Compound & Symmetry & Functional & Net moment [μB/atom] \\
\hline
Rb2Sb4S7 & P2_1/c, No. 14 & r2SCAN+rVV10 & 0.0 \\